DFT results

compound  system  theory  calculated Γ-point band gap (84-atom sheet supercell) [eV]
one Xe atom on free-standing pristine hexagonal bilayer SiO2  in its well within the opening  HSE06-D3(BJ) on r²SCAN+rVV10 geometries  7.44